Simulation summary

Crystal  Symmetry  Case  Functional  Remark  Enthalpy relative to the P63/mmc structure [meV/atom]
SiO2  P4_12_12  P = 4 GPa  rSCAN  -  -99.34
zinc blende GaN  F-43m  P = 1.5 GPa  r2SCAN+rVV10  -  -491.2
CuO  P6_3mc  P = 2.5 GPa  DFT (PBEsol)  doubtful  -128.3